ZrFeSi (Pnma) | PBE | spin polarisation of the current, negative for the minority spin 0.0 %
NiBi$_{2}$ (C2/m) | r2SCAN | spin polarisation of the current, negative for the minority spin 0.0 % | lowest plasma frequency of any direction 3.39 eV | highest plasma frequency of any direction 4.78 eV | resistivity times mean free path 17.7 10⁻¹⁶ Ω m² | resistivity times mean free path, along the best axis 13.0 10⁻¹⁶ Ω m² | resistivity times mean free path, along the worst axis 25.8 10⁻¹⁶ Ω m²